First-principles data

| formula | symmetry | system | functional | result | measured |
|---|---|---|---|---|---|
| CsGaOF2 | No. 57 | - | r2SCAN meta-GGA | hole self-trapping energy 1.10 eV; depth of the self-trapped hole's level 2.64 eV | - |
| RbGaSi2S6 | No. 1 | phosphorus incorporated on the sulfur sublattice (PS) | the study of a defect (r2SCAN, against HSE06's band edges) | defect's formation energy in mid-gap, under the growth that favours it 1.03 eV; peak energy of the acceptor's emission 1.87 eV | - |
| Ca4Th3Sn2As8 | No. 166 | - | r2SCAN+rVV10 | magnetic moment 0.00 μB per atom | - |
| Sr3PtHf2O9 | No. 14 | - | HSE06 hybrid DFT | volume 13.1 Å³ per atom | - |
| Ca2Co14B | P42/mnm | - | r2SCAN meta-GGA | formation energy -0.01 eV per atom | - |
| Zr7Co4As8 | No. 216 | - | r2SCAN meta-GGA | magnetic moment 0.00 μB per atom | - |
| KReO3 | No. 65 | - | r2SCAN meta-GGA | formation energy -1.87 eV per atom | - |
| Mg2Ti3Pt23 | R-3m | - | r2SCAN meta-GGA | bulk modulus 247 GPa | - |
| Cu3Ge | Pm-3m | - | r2SCAN meta-GGA | volume 12.4 Å³ per atom | - |
| eta2-CuAl | No. 12 | - | r2SCAN meta-GGA | density 5.49 g/cm³; energy above competing phases -13 meV/atom; cohesive energy 3.98 eV/atom; states at Fermi level 0.19 per eV per atom | density = 5.31 g/cm³ (η) |
| Ti9MoN10 | No. 83 | - | r2SCAN meta-GGA | formation energy -1.78 eV per atom | - |
| KBa2Mg2Mn3As5 | P4/nmm | - | r2SCAN+rVV10 | formation energy -0.97 eV per atom | - |
| Cu2Al2Te3Se | No. 17 | - | HSE06 hybrid DFT | volume 26.1 Å³ per atom | - |
| Ca3Cd7(OH)10Cl10 | No. 156 | - | HSE06+D3 | computed band gap 4.34 eV | - |
| ThV2O7 | No. 11 | - | r2SCAN+U | density 4.32 g/cm³ | ThV2O7 (β, Pnnm): density = 5.15 g/cm³ |
| Ca2Pd2Ge3 | No. 63 | - | r2SCAN meta-GGA | shear modulus 48 GPa; Young's modulus 122 GPa | - |